formula & symmetry & case & theory & remark & result \\
\hline
Cd$_3$MgTeSe$_3$ & R3m, No. 160 & - & PBEsol & - & bulk elastic modulus 47 GPa \\
Cu$_5$Pd$_5$B$_2$ & F$\bar{4}$3m, No. 216 & C dopant on a B site, 1 in 4 & HSE06 & doubtful: it includes the strain energy of another functional's geometry & substitution energy E$_{sub}$ 2.4 eV \\